Computed values

Compound, Symmetry, System, Theory, Work function Φ [eV]
CaInPd₂ (101̄6) surface, P6₃/mmc, -, DFT-r2SCAN, 3.38
δ-NbNi₃ (021) surface, -, spin polarisation off, DFT-r2SCAN, 4.65
Ag₂MgPd₅ (116) surface, I4/mmm, -, DFT-r2SCAN, 4.62
Pt₇Ti₃ (510) surface, C2/m, -, DFT-r2SCAN, 5.01
WMo7, R-3m, (02-21) surface, DFT-r2SCAN, 3.96
Mo₃N₂ (150) surface, Immm, -, DFT-r2SCAN, 3.85
Zr3GaC, Cmcm, (130) surface, DFT-r2SCAN, 3.75
Mo₂Ti₂V (112̄0) surface, R3̄m, -, DFT-PBEsol, 4.54
BiInPt₂ (112̄0) surface, P6̄m2, -, DFT-r2SCAN, 4.39
FeB-type PtY (101) surface, -, -, r²SCAN+rVV10, 2.78
CuAsTe, Pnma, (010) surface, DFT-r2SCAN, 5.02
Hf₂N₃Y₂ (101̄7) surface, R3̄m, -, DFT-r2SCAN, 2.86